Computed values

Mo₃S₃Se₂Te [Cm, monoclinic], +1.5% equibiaxial strain in (001); MACE-MPA-0+D3(BJ) (machine-learned potential); E(ε) − E(0) 6.209 meV/atom; mean in-plane stress (negative in compression) 3.212 GPa
Mg₂SiO₄ (magnesium orthosilicate) [Fd3̄m, cubic], +1.5% axial strain in the [111] direction; GAM; E(ε) − E(0) 1.857 meV/atom; tension-positive uniaxial stress 4.674 GPa
sodium indium gallium iodide (NaIn₂GaI₄) [P2/m, monoclinic], +1.5% axial strain in the [001] direction; DFT-r2SCAN; E(ε) − E(0) 0.378 meV/atom; tension-positive uniaxial stress 0.212 GPa
alpha-PbO2-type germanium dioxide [Pbcn, orthorhombic], [010], [100] shear strain component = +1.5%; DFT-PBEsol; E(ε) − E(0) 1.057 meV/atom; tangential stress 2.444 GPa
Cu3Au-type PtCu₃, +2% axial strain in the [110] direction; MEAM (force field); E(ε) − E(0) 1.925 meV/atom; tension-positive uniaxial stress 2.321 GPa
CaN₂Cl₂ [C2/m, monoclinic], +2.4% equibiaxial strain in (001); r²SCAN+rVV10; E(ε) − E(0) 3.181 meV/atom; mean in-plane stress (negative in compression) 0.798 GPa
ordered Cd₀.₂₅Zn₀.₇₅WO₄ [P2, monoclinic], +1% equibiaxial strain in (100); DFT-r2SCAN; E(ε) − E(0) 1.405 meV/atom; mean in-plane stress (negative in compression) 1.899 GPa
antiperovskite Ti₃InN, +3% axial strain in the [001] direction; DFT-r2SCAN; E(ε) − E(0) -4.317 meV/atom; tension-positive uniaxial stress -1.381 GPa
InAl₂PAs₂ [P3m1, trigonal], -1% axial strain in the [0001] direction; DFT-r2SCAN; E(ε) − E(0) 0.987 meV/atom; tension-positive uniaxial stress -1.322 GPa
thortveitite-type scandium pyrogermanate, -1.5% equibiaxial strain in (100); optB88-vdW; E(ε) − E(0) 3.339 meV/atom; mean in-plane stress (negative in compression) -2.797 GPa
Al₂SiS [I4̄2d, tetragonal], -1% axial strain in the [100] direction; PET-MAD-S 1.6 (machine-learned potential); E(ε) − E(0) 0.402 meV/atom; tension-positive uniaxial stress -0.563 GPa
Mn-Al compound MnAl₅ [P6̄2m, hexagonal], (0001) biaxial strain, ε∥ = +1.5%, ε⊥ = 0; SCAN; E(ε) − E(0) 6.335 meV/atom; mean in-plane stress (negative in compression) 4.562 GPa
ordered Cd₀.₆Hg₀.₄Se [I4̄m2, tetragonal], +2% axial strain in the [100] direction; BLYP; E(ε) − E(0) 1.497 meV/atom; tension-positive uniaxial stress 0.758 GPa
layered LiCoO2 [R-3m], +1.2% uniaxial strain along [1-100]; r²SCAN+rVV10; E(ε) − E(0) 1.282 meV/atom; tension-positive uniaxial stress 4.326 GPa
ordered Mg₀.₄Zn₀.₆S [R3m, rhombohedral], [11̄00], [112̄0] shear strain component = +2.25%; BEEF-vdW; E(ε) − E(0) 0.888 meV/atom; tangential stress 0.609 GPa
kesterite Ag₂ZnSiS₄, +1.6% axial strain in the [110] direction; DFT-PBEsol; E(ε) − E(0) 1.070 meV/atom; tension-positive uniaxial stress 1.062 GPa
Se₄O₉ [R3̄, rhombohedral], -1% equibiaxial strain in (0001); r²SCAN+D3(BJ)-ATM; E(ε) − E(0) 0.766 meV/atom; mean in-plane stress (negative in compression) -0.964 GPa
InAl3PSb3 [R3m], -3% uniaxial strain along [11-20], other dimensions held; PET-OMAD-S+D3(BJ) (machine-learned potential); E(ε) − E(0) 7.915 meV/atom; tension-positive uniaxial stress -3.161 GPa
cubic antiperovskite Ca₃GeO [Pm3̄m, cubic], +0.75% axial strain in the [001] direction; PET-OMat-S (machine-learned potential); E(ε) − E(0) 0.385 meV/atom; tension-positive uniaxial stress 0.794 GPa
gold iridium sulfide (AuIrS₂) [R3̄m, rhombohedral], -1% axial strain in the [0001] direction; DFT-PBEsol; E(ε) − E(0) 1.499 meV/atom; tension-positive uniaxial stress -2.526 GPa
ordered PbS₀.₆Se₀.₄ [R3̄m, rhombohedral], -4.5% [0001] uniaxial strain, lateral dimensions fixed; DFT (LDA); E(ε) − E(0) 15.32 meV/atom; tension-positive uniaxial stress -4.186 GPa
Mo [Im-3m], -0.8% biaxial strain in the (111) plane; EAM (force field); E(ε) − E(0) 2.710 meV/atom; mean in-plane stress (negative in compression) -3.483 GPa
GeBiTe₂Se [C2, monoclinic], +1% equibiaxial strain in (001); BEEF-vdW; E(ε) − E(0) 1.315 meV/atom; mean in-plane stress (negative in compression) 0.592 GPa
ordered Mg₀.₄Zn₀.₆S₀.₈Te₀.₂ [R3m, rhombohedral], +1.5% equibiaxial strain in (0001); DFT-r2SCAN; E(ε) − E(0) 3.698 meV/atom; mean in-plane stress (negative in compression) 1.706 GPa
GeSc₂Te₄ [R3̄m, rhombohedral], +1% equibiaxial strain in (0001); DFT (LDA); E(ε) − E(0) 1.596 meV/atom; mean in-plane stress (negative in compression) 0.908 GPa
scheelite zirconium germanate, (001) biaxial strain, ε∥ = +1.5%, ε⊥ = 0; PET-MAD-S 1.6 (machine-learned potential); E(ε) − E(0) 8.198 meV/atom; mean in-plane stress (negative in compression) 8.095 GPa
zinc-blende indium antimonide, (001) biaxial strain, ε∥ = +3%, ε⊥ = 0; PET-OMAD-S+D3(BJ) (machine-learned potential); E(ε) − E(0) 17.27 meV/atom; mean in-plane stress (negative in compression) 2.712 GPa
SiC (silicon carbide) [Imm2, orthorhombic], -1.5% equibiaxial strain in (001); PET-OMat-S+D3(BJ) (machine-learned potential); E(ε) − E(0) 8.196 meV/atom; mean in-plane stress (negative in compression) -7.631 GPa
strontium mercury silicide (SrHgSi) [P6₃/mmc, hexagonal], +0.8% axial strain in the [0001] direction; DFT-r2SCAN; E(ε) − E(0) 0.353 meV/atom
RbLi₂SbBr₆ [R3̄, rhombohedral], -0.8% equibiaxial strain in (0001); DFT (LDA); E(ε) − E(0) 0.521 meV/atom; mean in-plane stress (negative in compression) -0.326 GPa
InAl4P3As2 [Imm2], -1.2% biaxial strain in the (001) plane; DFT-PBEsol; E(ε) − E(0) 2.271 meV/atom; mean in-plane stress (negative in compression) -1.377 GPa
Rh3Ir [Pm-3m], -3% uniaxial strain along [001]; PET-OMat-S (machine-learned potential); E(ε) − E(0) 13.05 meV/atom; tension-positive uniaxial stress -9.915 GPa